We ran DFT-r2SCAN on Ca2Ag3Ga4Sn in P-4m2 and found that its calculated bandgap is 0.00 eV.